Rh2As (space group P4/nmm) / DFT-r2SCAN / bulk modulus K: 196 GPa